PBE+U predicts that trigonal CdCr2Si2O8 (P-3c1, No. 165) has a volume per atom of 13.8 A^3/atom.

WC gives orthorhombic SrSnSe2 (Pmc21, No. 26) an energy relative to the Cm phase of 8.39 meV per atom.

GGA-PBEsol predicts that rhombohedral Mg5Zn2Se3Te4 (R3m, No. 160) has a calculated band gap of 1.31 eV.

PET-OMat-S (machine-learned potential) predicts that tetragonal Na2LiSbSe4 (I-4, No. 82) has a volume per atom of 28.8 A^3/atom.

HISS gives hexagonal Ta6FeSb2 (P-62m, No. 189) (remark: without LO-TO splitting) a highest Γ-point phonon frequency of 268 1/cm.

BLYP predicts that hexagonal SrPdCu4 (P-6m2, No. 187) (-0.75% biaxial strain in the (0001) plane) (remark: doubtful: the k-mesh, or the interpolation on it, may be too coarse) has a density of states within about 0.2 eV of the Fermi energy of 0.274 states/eV per atom.

HSE06+D3 gives triclinic C12H12As2S2 (P-1, No. 2) (at 3 GPa) an average electron effective mass of 0.99 m_0.

rVV10 gives rhombohedral P3Se4 (R-3m, No. 166) (remark: without LO-TO splitting) a highest Γ-point phonon frequency of 278 1/cm.